Simulation summary

## LiBiO3 (Pnna)
r2SCAN results
net magnetization: 0.00 μB per atom

## C7 Ta2 Ti6 (No. 225)
r2SCAN results
net magnetization: 0.00 μB per atom

## F1 In1 (No. 63)
optB86b-vdW results
net magnetization: 0.00 μB per atom

## Bi1 C8 Pb1 Te6 Zr16 (No. 38)
r2SCAN results
net magnetization: 0.00 μB per atom

## In1 Na1 Se2 (No. 141)
r²SCAN+rVV10 results
net magnetization: 0.00 μB per atom

## Al4 As3 Sb1 (No. 215)
r²SCAN+rVV10 results
net magnetization: 0.00 μB per atom

## N1 Sc1 (No. 194)
r2SCAN results
net magnetization: 0.00 μB per atom

## H2 O2 Zn2 (No. 36)
r2SCAN results
net magnetization: 0.00 μB per atom

## ZnZrN2 (P2/m)
HSE06 results
net magnetization: 0.00 μB per atom

## O36 Si1 Zr36 (No. 8)
PBEsol results
net magnetization: 0.00 μB per atom

## Pt3Si (I-4)
r2SCAN results
net magnetization: 0.00 μB per atom

## Si1 Te1 (No. 160)
r2SCAN results
net magnetization: 0.00 μB per atom